Calculated properties

Within DFT (r2SCAN), NbCoAuZn (P4mm) is found to have a computed band-gap energy of 0.0 eV.
BaTcO4 (I41/a) was studied in hybrid DFT (HSE06), where its computed band-gap energy equals 1.6 eV.
Within hybrid DFT (HSE06), C11H6N2O (P21/c) is found to have a computed band-gap energy of 3.8 eV.
Nd2MoTe4O14 (P-1) was studied in hybrid DFT (HSE06) (remark: 4f levels left out), where its computed band-gap energy equals 4.4 eV.
SrHgGeS4 (Ama2) was studied in hybrid DFT (HSE06), where its computed band-gap energy equals 2.9 eV.
BaSr2PbS4 (Imma) was studied in hybrid DFT (HSE06), where its computed band-gap energy equals 3.2 eV.
Hf2Se3 (C2/m) was studied in hybrid DFT (HSE06), where its computed band-gap energy equals 0.0 eV.
C11H14ClN3O2S (P-1) was studied in hybrid DFT (HSE06), where its computed band-gap energy equals 4.3 eV.
Within r²SCAN+rVV10, Rb3USe4 (P2/c) is found to have a computed band-gap energy of 1.2 eV.
Nb2F5 (Im-3m) was studied in hybrid DFT (HSE06), where its computed band-gap energy equals 0.9 eV.
Within hybrid DFT (HSE06), In2ZrSe3 (P21/m) is found to have a computed band-gap energy of 0.4 eV.
K2Y2SnS6 (C2/m) was studied in hybrid DFT (HSE06), where its computed band-gap energy equals 2.4 eV.